Simulation summary

Task: estimate the optB88-vdW//r²SCAN+rVV10 result for tetrakis(ethylmethylamido)hafnium adsorbed on a full inhibitor layer of acetic acid (bound by AcOH + OH* → C2H3O2* + H2O; 6.7 per nm²) on amorphous HfO2 with 6.7 OH per nm² (1.19 nm² cell) (remark: not checked against measurements; one patch of a glass that a learned potential made).
Answer: E$_{ads}$ of the molecule (negative = bound) -1.29 eV